Simulation summary

- Pb3ZrTi2O9 in P4mm: HSE06 hybrid DFT theoretical VBM–CBM gap 2.9 eV
- AuSe (gold monoselenide) in P63/mmc: DFT (PBE) theoretical VBM–CBM gap 0.0 eV; vs experiment: AuSe (β, C2/m): band gap 0.7 eV (bulk)
- TiMoSTe3 in P3m1, at the lattice parameters of WMoSTe3: PW91 theoretical VBM–CBM gap 0.0 eV
- ThNi2P2 in P4/nmm, +1.5% biaxial strain in the (100) plane: DFT-LDA theoretical VBM–CBM gap 0.0 eV